Cd2SnPbGe2P2As2 (P1) / DFT-PBEsol / speed of sound (longitudinal, polycrystalline) 3.678 km s⁻¹ / polycrystalline shear wave velocity 1.907 km s⁻¹ / Debye temperature derived from elastic moduli 220.7 K
TlRhNbLi (F-43m, no. 216) / PET-MAD-S 1.6+D3(BJ) (machine-learned potential) / speed of sound (longitudinal, polycrystalline) 4.257 km s⁻¹ / polycrystalline shear wave velocity 1.886 km s⁻¹ / Debye temperature derived from elastic moduli 252.1 K
Cd4SbAsI2 (I-4, no. 82) / DFT-PBEsol / speed of sound (longitudinal, polycrystalline) 2.830 km s⁻¹ / polycrystalline shear wave velocity 1.320 km s⁻¹ / Debye temperature derived from elastic moduli 135.6 K
HfSeTe (F-43m, no. 216) / DFT-PBEsol / speed of sound (longitudinal, polycrystalline) 2.853 km s⁻¹ / polycrystalline shear wave velocity 1.610 km s⁻¹ / Debye temperature derived from elastic moduli 176.7 K
Nb6IrRh (Pm-3) / DFT (r2SCAN) / speed of sound (longitudinal, polycrystalline) 5.906 km s⁻¹ / polycrystalline shear wave velocity 3.147 km s⁻¹ / Debye temperature derived from elastic moduli 406.8 K
MoNbGe4 (C2/m, no. 12) / DFT-PBEsol / speed of sound (longitudinal, polycrystalline) 6.292 km s⁻¹ / polycrystalline shear wave velocity 3.897 km s⁻¹ / Debye temperature derived from elastic moduli 514.3 K
Au3PS4 (P-43m, no. 215) / PET-OMAD-S (machine-learned potential) / speed of sound (longitudinal, polycrystalline) 3.578 km s⁻¹ / polycrystalline shear wave velocity 1.267 km s⁻¹ / Debye temperature derived from elastic moduli 156.8 K
Pt2HfMg (Fm-3m, no. 225) / PET-OMAD-S (machine-learned potential) / speed of sound (longitudinal, polycrystalline) 3.778 km s⁻¹ / polycrystalline shear wave velocity 1.592 km s⁻¹ / Debye temperature derived from elastic moduli 209.5 K
Ti6CuRu2Zn3 (Cmmm) / hybrid DFT (HSE06) / speed of sound (longitudinal, polycrystalline) 5.899 km s⁻¹ / polycrystalline shear wave velocity 3.090 km s⁻¹ / Debye temperature derived from elastic moduli 418.7 K
ordered Al0.75Ga0.25P0.5As0.25Sb0.25 (Pmm2, no. 25) / DFT-PBEsol / speed of sound (longitudinal, polycrystalline) 5.810 km s⁻¹ / polycrystalline shear wave velocity 3.274 km s⁻¹ / Debye temperature derived from elastic moduli 381.4 K
Pd4CdSc (F-43m, no. 216) / MACE-MPA-0 (machine-learned potential) / speed of sound (longitudinal, polycrystalline) 4.372 km s⁻¹ / polycrystalline shear wave velocity 2.154 km s⁻¹ / Debye temperature derived from elastic moduli 276.9 K
VCu2LiSeS3 (Cm, no. 8) / DFT (LDA) / speed of sound (longitudinal, polycrystalline) 3.660 km s⁻¹ / polycrystalline shear wave velocity 1.926 km s⁻¹ / Debye temperature derived from elastic moduli 235.9 K
Ga2InP2As (P1, no. 1) / PET-OMAD-S+D3(BJ) (machine-learned potential) / speed of sound (longitudinal, polycrystalline) 4.975 km s⁻¹ / polycrystalline shear wave velocity 2.699 km s⁻¹ / Debye temperature derived from elastic moduli 320.2 K
In2Ru4Lu5Y (I4/mmm, no. 139) / DFT-PBEsol / speed of sound (longitudinal, polycrystalline) 3.924 km s⁻¹ / polycrystalline shear wave velocity 2.148 km s⁻¹ / Debye temperature derived from elastic moduli 262.2 K
ZnFeMn2 (P4/mmm, no. 123) / DFT-PBEsol / speed of sound (longitudinal, polycrystalline) 5.944 km s⁻¹ / polycrystalline shear wave velocity 3.317 km s⁻¹ / Debye temperature derived from elastic moduli 484.8 K
Pb2Pt (Fm-3m, no. 225) / PET-MAD-S 1.6 (machine-learned potential) / speed of sound (longitudinal, polycrystalline) 2.791 km s⁻¹ / polycrystalline shear wave velocity 1.348 km s⁻¹ / Debye temperature derived from elastic moduli 152.6 K
ordered Rb0.5K0.5Sr0.75Ca0.25Sb (Fmm2, no. 42) / DFT-PBEsol / speed of sound (longitudinal, polycrystalline) 2.758 km s⁻¹ / polycrystalline shear wave velocity 1.466 km s⁻¹ / Debye temperature derived from elastic moduli 139.7 K
ordered VSi0.25Ge0.75 (R3, no. 146) / hybrid DFT (HSE06) / speed of sound (longitudinal, polycrystalline) 6.138 km s⁻¹ / polycrystalline shear wave velocity 2.844 km s⁻¹ / Debye temperature derived from elastic moduli 398.6 K
ordered HfSi0.25Ge0.75 (Pm, no. 6) / DFT-PBEsol / speed of sound (longitudinal, polycrystalline) 4.741 km s⁻¹ / polycrystalline shear wave velocity 2.698 km s⁻¹ / Debye temperature derived from elastic moduli 343.8 K
MgCuAgSc (F-43m, no. 216) / SevenNet-l3i5 (machine-learned potential) / speed of sound (longitudinal, polycrystalline) 4.287 km s⁻¹ / polycrystalline shear wave velocity 2.006 km s⁻¹ / Debye temperature derived from elastic moduli 257.7 K
Ga5InP6 (Pmm2, no. 25) / DFT-PBEsol / speed of sound (longitudinal, polycrystalline) 5.825 km s⁻¹ / polycrystalline shear wave velocity 3.357 km s⁻¹ / Debye temperature derived from elastic moduli 402.8 K
ZnAg2SiS2TeSe (P1, no. 1) / DFT-PBEsol / speed of sound (longitudinal, polycrystalline) 4.040 km s⁻¹ / polycrystalline shear wave velocity 1.894 km s⁻¹ / Debye temperature derived from elastic moduli 223.9 K
Au3Zn (Pm-3m) / MACE-MPA-0 (machine-learned potential) / speed of sound (longitudinal, polycrystalline) 3.054 km s⁻¹ / polycrystalline shear wave velocity 1.102 km s⁻¹ / Debye temperature derived from elastic moduli 144.5 K
RhScLiSb (F-43m, no. 216) / PET-MAD-S 1.6 (machine-learned potential) / speed of sound (longitudinal, polycrystalline) 4.847 km s⁻¹ / polycrystalline shear wave velocity 2.527 km s⁻¹ / Debye temperature derived from elastic moduli 330.2 K
ordered ZrZnAl0.5In1.5 (Fmmm, no. 69) / hybrid DFT (HSE06) / speed of sound (longitudinal, polycrystalline) 4.972 km s⁻¹ / polycrystalline shear wave velocity 2.939 km s⁻¹ / Debye temperature derived from elastic moduli 361.5 K
Ti6Li2ZnSn3 (C2/m) / DFT (r2SCAN) / speed of sound (longitudinal, polycrystalline) 5.381 km s⁻¹ / polycrystalline shear wave velocity 3.018 km s⁻¹ / Debye temperature derived from elastic moduli 386.8 K
Al2Ti2CN (Imm2, no. 44) / DFT-PBEsol / speed of sound (longitudinal, polycrystalline) 8.457 km s⁻¹ / polycrystalline shear wave velocity 4.853 km s⁻¹ / Debye temperature derived from elastic moduli 700.6 K
Ag3CuScMg (R3m, no. 160) / hybrid DFT (HSE06) / speed of sound (longitudinal, polycrystalline) 4.441 km s⁻¹ / polycrystalline shear wave velocity 2.364 km s⁻¹ / Debye temperature derived from elastic moduli 298.1 K
ZnCsSbBr4Cl2 (C2, no. 5) / DFT-PBEsol / speed of sound (longitudinal, polycrystalline) 2.342 km s⁻¹ / polycrystalline shear wave velocity 1.105 km s⁻¹ / Debye temperature derived from elastic moduli 112.3 K
GaTi3B (Pm-3m, no. 221) / PET-OMat-S (machine-learned potential) / speed of sound (longitudinal, polycrystalline) 7.177 km s⁻¹ / polycrystalline shear wave velocity 4.336 km s⁻¹ / Debye temperature derived from elastic moduli 574.1 K
ZrNbW4 (F-43m) / PET-OMAD-S (machine-learned potential) / speed of sound (longitudinal, polycrystalline) 4.840 km s⁻¹ / polycrystalline shear wave velocity 2.401 km s⁻¹ / Debye temperature derived from elastic moduli 308.3 K
ordered In0.2Al0.8Sb0.8As0.2 (Cm, no. 8) / DFT-PBEsol / speed of sound (longitudinal, polycrystalline) 4.504 km s⁻¹ / polycrystalline shear wave velocity 2.508 km s⁻¹ / Debye temperature derived from elastic moduli 271.5 K